[ωB97X-D3(BJ)] gaseous GaH(OEt)⁺, singlet, cation of: ethoxohydridogallium: gallium–hydrogen distance (centre to ligand) = 1.509 Å, distance between the gallium and oxygen atoms = 1.700 Å, hydrogen–gallium–oxygen angle = 172 deg
[ωB97X-D3(BJ)] gaseous GaH(NEtMe)⁻, singlet, anion of: (ethylmethylamido)hydridogallium: gallium–hydrogen distance (centre to ligand) = 1.718 Å, distance between the gallium and nitrogen atoms = 1.946 Å, hydrogen–gallium–nitrogen angle = 94 deg
[PBE0-D3(BJ)] gaseous [GaH2(OiPr)]2: interatomic distance between the central gallium atom and the hydrogen atom of the ligand = 1.551 Å, interatomic distance between the central gallium atom and the oxygen atom of the ligand = 1.947 Å, q(Ga) of the central atom, IAO = 0.66 e, central-atom Ga charge from Bader charge analysis = 1.46 e, separation of the two central atoms = 2.946 Å
[ωB97X-D3(BJ)] gaseous GaH2(NiPr2), name: (diisopropylamido)dihydridogallium: gallium–hydrogen distance (centre to ligand) = 1.562 Å, distance between the gallium and nitrogen atoms = 1.819 Å, θ_H-Ga-H = 124 deg, minimum H-Ga-N angle = 115 deg, largest H–Ga–N bond angle = 120 deg
[ωB97X-D3(BJ)] gaseous GaHCl⁻, singlet, anion of: chlorohydridogallium: distance between the gallium and hydrogen atoms = 1.709 Å, distance between the gallium and chlorine atoms = 2.393 Å, chlorine–gallium–hydrogen angle = 94 deg
[PBE0-D3(BJ)] gaseous GaH3(NCMe), NCMe: acetonitrile: interatomic distance between the central gallium atom and the hydrogen atom of the ligand = 1.562 Å, interatomic distance between the central gallium atom and the nitrogen atom of the ligand = 2.145 Å, q(Ga) of the central atom, IAO = 0.30 e, central-atom Ga charge from Bader charge analysis = 1.22 e
[ωB97X-D3(BJ)] gaseous GaH(NH2)⁻, singlet, anion of: amidohydridogallium: gallium–hydrogen distance (centre to ligand) = 1.721 Å, distance between the gallium and nitrogen atoms = 1.931 Å, hydrogen–gallium–nitrogen angle = 94 deg
[ωB97X-D3(BJ)] gaseous GaHEt2, name: diethylhydridogallium: gallium–hydrogen distance (centre to ligand) = 1.580 Å, gallium–carbon distance (centre to ligand) = 1.973 Å, θ_C-Ga-C = 120 deg, carbon–gallium–hydrogen angle = 120 deg
[ωB97X-D3(BJ)] gaseous GaH2(PH3)⁻, singlet, anion of: dihydrido(phosphine)gallium: gallium–hydrogen distance (centre to ligand) = 1.681 Å, distance between the gallium and phosphorus atoms = 2.547 Å, θ_H-Ga-H = 98 deg, minimum H-Ga-P angle = 88 deg, largest H–Ga–P bond angle = 90 deg
[ωB97X-D3(BJ)] gaseous GaH(AsH3)⁻, doublet, anion of: (arsine)hydridogallium: gallium–hydrogen distance (centre to ligand) = 1.708 Å, distance between the gallium and arsenic atoms = 2.665 Å, arsenic–gallium–hydrogen angle = 81 deg
[ωB97X-D3(BJ)] gaseous GaH2Cl, name: chlorodihydridogallium: gallium–hydrogen distance (centre to ligand) = 1.552 Å, distance between the gallium and chlorine atoms = 2.145 Å, chlorine–gallium–hydrogen angle = 115 deg, θ_H-Ga-H = 129 deg
[PBE0-D3(BJ)] gaseous GaHCl2: interatomic distance between the central gallium atom and the hydrogen atom of the ligand = 1.528 Å, interatomic distance between the central gallium atom and the chlorine atom of the ligand = 2.119 Å, q(Ga) of the central atom, IAO = 0.76 e, central-atom Ga charge from Bader charge analysis = 1.45 e
[PBE0-D3(BJ)] gaseous [GaH2I]2: interatomic distance between the central gallium atom and the hydrogen atom of the ligand = 1.537 Å, interatomic distance between the central gallium atom and the iodine atom of the ligand = 2.709 Å, q(Ga) of the central atom, IAO = 0.31 e, central-atom Ga charge from Bader charge analysis = 1.15 e, separation of the two central atoms = 3.491 Å
[PBE0-D3(BJ)] gaseous GaHBr2: interatomic distance between the central gallium atom and the hydrogen atom of the ligand = 1.534 Å, interatomic distance between the central gallium atom and the bromine atom of the ligand = 2.264 Å, q(Ga) of the central atom, IAO = 0.61 e, central-atom Ga charge from Bader charge analysis = 1.32 e
[PBE0-D3(BJ)] gaseous GaH: interatomic distance between the central gallium atom and the hydrogen atom of the ligand = 1.674 Å, q(Ga) of the central atom, IAO = 0.20 e, central-atom Ga charge from Bader charge analysis = 0.51 e
[ωB97X-D3(BJ)] gaseous GaH2(NHMe)⁻, doublet, anion of: dihydrido(methylamido)gallium (remark: the ion is at best metastable): gallium–hydrogen distance (centre to ligand) = 1.617 Å, distance between the gallium and nitrogen atoms = 1.930 Å, θ_H-Ga-H = 115 deg, minimum H-Ga-N angle = 108 deg, largest H–Ga–N bond angle = 109 deg